Within HISS, the Ba₂UCuO₆ (100) surface [I4/m, #87] (d_slab = 11.4 Å) (remark: doubtful) is found to have a calculated band gap of 0.00 eV. Within DFT (PBEsol), a neutral vacancy on the O sublattice (VO) (site 3 of 4) in Gd₂ZnO₄ [C2/m, #12] (28-atom simulation cell) is found to have a largest shift of a host atom of 0.557 Å. Within DFT (PBEsol), D03 Fe₃Al is found to have a density of states within about 0.4 eV of the Fermi level of 1.032 states/eV per atom, a spin polarisation near the Fermi level of -19.51 % and a largest spin moment on one atom of 2.354 μB. When it is measured, the ordered moment is 1.46 μB (D03, for Fe, Fe1 site). Within r2SCAN+D3(BJ), InSe3 [P1] is found to have a mean electron effective mass of 0.30 m_e. Within r2SCAN meta-GGA, Ca₂Zn₆Si₃ [P31m, #157] is found to have a density of states within about 0.4 eV of the Fermi level of 0.206 states/eV per atom. Within r2SCAN meta-GGA, the NbCoSi (001) surface [P4/nmm, #129] (d_slab = 6.2 Å) is found to have a mean distance to the nearest neighbour of 2.477 Å, a distance between the film's outermost nuclei of 3.776 Å and a shortest distance between two atoms of 2.439 Å. An atomically thin sheet of ordered Zr₀.₇₅Ti₀.₂₅S₂ [R3̄m, #166] (layer count 3) was studied in MS-PBEl, where its electron affinity equals 5.46 eV. Within WC, NiSi2 [I4/mmm] (under -0.75% of biaxial strain in the (001) plane) is found to have a density of states within about 0.4 eV of the Fermi level of 0.287 states/eV per atom. A neutral Sb-on-Ga antisite (site 5 of 8) in Ga8PAs4Sb3 [Cm] (32-atom cell, from the pure elements) was studied in DFT-LDA (remark: doubtful: it includes the strain energy of another functional's geometry), where its formation energy equals 1.76 eV. A neutral Zn-on-Mg antisite in MgAu2ZnAl [P3m1] (30-atom cell, from the pure elements) was studied in PET-OMAD-S (machine-learned potential), where its formation energy equals 0.62 eV. Within DFT (PBEsol), the Y₂Pd₄Sn (101̄1) surface [R3̄m, #166] (d_slab = 11.6 Å) is found to have a density of states within about 0.2 eV of the Fermi level of 0.536 states/eV per atom. the WMo₂Ge₄Si₂ (010) surface [Fmm2, #42] (d_slab = 12.1 Å) was studied in DFT (PBEsol), where its density of states within about 0.2 eV of the Fermi level equals 0.596 states/eV per atom. Within HSE06 hybrid DFT, the Ru₄Ir₅ (110) surface [I4/mmm, #139] (d_slab = 11.4 Å) is found to have a calculated band gap of 0.00 eV. A neutral Zn vacancy in Ba2ZnS3 [Pnma] (48-atom cell, from the pure elements) was studied in r2SCAN meta-GGA, where its formation energy equals 4.21 eV. A neutral Cu-on-Ge antisite in Pt2Cu5Ge [Pbam] (32-atom cell, from the pure elements) was studied in r2SCAN meta-GGA, where its formation energy equals -0.22 eV. Within r2SCAN meta-GGA, Pd at the As position (PdAs) in famatinite-type Cu₃AsSe₄ (1 out of 4) is found to have a density of states within about 0.4 eV of the Fermi level of 0.426 states/eV per atom. Within mBEEF, a neutral Pd-on-Ag antisite defect (PdAg) in ScPd₂AgGa₂ [P3̄m1, #164] (36-atom simulation cell) is found to have a density of states within about 0.4 eV of the Fermi level of 0.408 states/eV per atom. A neutral vacancy on the Mn sublattice (VMn) in a sheet of TiMn₂S₆ (27-atom simulation cell) was studied in DFT (PBEsol) (remark: doubtful: the moment doesn't fit the electron count, so bands are partly filled on this k-mesh), where its density of states within about 0.4 eV of the Fermi level equals 0.364 states/eV per atom, its spin polarisation near the Fermi level equals -18.09 %, its net spin moment of the cell equals 13.41 μB and its largest spin moment on one atom equals 2.589 μB. the FrAsH (010) surface [C2/m, #12] (d_slab = 5.7 Å) was studied in HSEsol, where its ionization energy equals 2.02 eV. Hf₂CoN₂ [Fmmm, #69] was studied in DFT (PBEsol), where its volume equals 11.3 Å³/atom. Within DFT (PBEsol), a neutral vacancy on the O sublattice (VO) in LaCu₇O₁₂ [Im3̄, #204] (40-atom cell, μi = μi(pure element)) is found to have a formation energy of 1.13 eV. Within r2SCAN meta-GGA, VFe₄Ga₃ [I4/mmm, #139] (remark: doubtful: it relaxed to a cell whose proportions differ from the given one's by over 8%) is found to have a density of states within about 0.4 eV of the Fermi level of 0.700 states/eV per atom, a spin polarisation near the Fermi level of -49.21 % and a largest spin moment on one atom of 2.450 μB. Ru at the Ir position (RuIr) (site 1 of 2) in Ir₂Si [Pnma, #62] (1 out of 16) was studied in DFT (PBEsol), where its substitution energy equals -0.10 eV. Within rVV10, a sheet of TeAsI [P21/m] (4 layers) is found to have an ionization energy of 5.57 eV.